Simulation summary

Q: What does LC-ωPBE-D3(BJ)/SMD//B3LYP-D4 give for the aqueous cleavage of the Si-H bond of Si(OSiH3)2(SiH3)-H (a cluster model of silicon's native oxide) by HF with H3O⁺ (associative reaction path, 1 M etchant as a preformed complex, 3 added explicit waters) (remark: this method missed its lab check; the change with temperature is unreliable)?
A: The common logarithm of the transition-state theory (TST) rate per bond per second with 1 molar pre-associated etchant at 80 °C is -2.2.

Q: What does LC-ωPBE-D3(BJ)/SMD//B3LYP-D4 give for the reaction [In(OH)₃–OSi(OH)₃]⁻(aq) + H₃PO₄(aq) (In–O cleavage, In silicate cluster model) (explicit solvation by 3 further H2O, 1 mol dm⁻³ etchant, mechanism in which the metal first coordinates the new ligand) (remark: this method missed its lab check; the change with temperature is unreliable; a structure keeps a stray imaginary mode; the metal has fewer neighbors than in many solids, so may react far more easily than its film; the metal may hold too few waters; ωB97M-V's barriers on metals are below measured ones; forms with a further bridge, which can be much lower, were left out)?
A: The common logarithm of the transition-state theory (TST) rate per bond per second in 1 molar etchant at 80 °C is 6.9 and the common logarithm of the transition-state theory (TST) rate per bond per second in 1 molar etchant at 160 °C is 7.9.